DFT results

Pd4RuTi3 (110) in No. 123, 6.7 Å thick film
functional: r²SCAN
mean distance to the nearest neighbour: 2.584 Å
distance between the film's outermost nuclei: 4.470 Å
shortest distance between two atoms: 2.514 Å

Ni6PdPt2 (100) in No. 136, 3.8 Å thick film
functional: PBEsol
mean distance to the nearest neighbour: 2.392 Å
distance between the film's outermost nuclei: 2.554 Å
shortest distance between two atoms: 2.237 Å

Ag4Lu (100) in No. 87, 9.9 Å thick film
functional: r²SCAN
mean distance to the nearest neighbour: 2.861 Å
distance between the film's outermost nuclei: 9.021 Å
shortest distance between two atoms: 2.777 Å

Sn4Al (001) in No. 68, 9.9 Å thick film
functional: PBEsol
mean distance to the nearest neighbour: 2.844 Å
distance between the film's outermost nuclei: 8.481 Å
shortest distance between two atoms: 2.758 Å

CoPtGe, (010)-oriented slab, about 9 Å thick, orientation given in the ordered crystal's axes, with nickel in place of the outermost cobalt
functional: PBEsol
mean distance to the nearest neighbour: 2.391 Å
height between the outermost atoms: 7.429 Å
distance from a replaced site to the nearest atom of the rest of the film: 2.344 Å

AlGaN2 (100) in No. 33, 8.2 Å thick film
functional: HSE06
mean distance to the nearest neighbour: 1.831 Å
distance between the film's outermost nuclei: 6.300 Å
shortest distance between two atoms: 1.757 Å

In2S3 (indium(III) sulfide) in No. 44, (100) surface, 11.8 Å thick film
functional: HSE06
mean distance to the nearest neighbour: 2.412 Å
distance between the film's outermost nuclei: 12.14 Å
shortest distance between two atoms: 2.370 Å

Pr2Pt2In in P4/mbm, (100) surface, 7.7 Å film
functional: PBEsol
mean distance to the nearest neighbour: 2.862 Å
distance between the film's outermost nuclei: 6.350 Å
shortest distance between two atoms: 2.855 Å